Ta2Te2O11 (C2/c)
functional: HSE06
theoretical band gap: 3.0 eV